First-principles data

According to AM05, CsBr<sub>2</sub>F (P4/mmm, #123) ((001) biaxial strain, ε = +1%) has an energy relative to the unstrained cell of 0.607 meV/atom and a mean in-plane stress, positive in tension of 0.261 GPa. According to PET-OMAD-S (machine-learned potential), cubic rubidium telluride (uniaxial strain ∥ [001]: -1%) has an energy relative to the unstrained cell of 0.257 meV/atom and a uniaxial stress, positive in tension of -0.166 GPa. At the DFT-PBEsol level, Al2PAs (P-4m2) (+4.5% biaxial strain in the (001) plane, other dimensions held) shows an energy relative to the unstrained cell of 44.21 meV/atom and a mean in-plane stress, positive in tension of 6.658 GPa. According to DFT-PBEsol, MgGeN2 (P3m1) (-0.8% biaxial strain in the (0001) plane) has an energy relative to the unstrained cell of 1.643 meV/atom and a mean in-plane stress, positive in tension of -2.624 GPa. At the optB86b-vdW level, Be2C (Fm-3m) (+1.6% uniaxial strain along [111], other dimensions held) shows an energy relative to the unstrained cell of 2.397 meV/atom and a uniaxial stress, positive in tension of 6.948 GPa. At the DFT-PBEsol level, InAlPAs (P3m1, #156) (ε<sub>biax</sub> = +2.4% in the (0001) plane, all other strains zero) shows an energy relative to the unstrained cell of 13.72 meV/atom and a mean in-plane stress, positive in tension of 3.635 GPa. At the PET-MAD-S 1.6+D3(BJ) (machine-learned potential) level, B1 strontium sulfide (uniaxial strain ∥ [111]: -1.2%) shows an energy relative to the unstrained cell of 0.951 meV/atom and a uniaxial stress, positive in tension of -0.876 GPa. At the Buckingham (force field) level, anatase titanium dioxide (ε<sub>biax</sub> = +4.5% in the (110) plane, all other strains zero) shows an energy relative to the unstrained cell of 47.11 meV/atom and a mean in-plane stress, positive in tension of 13.46 GPa.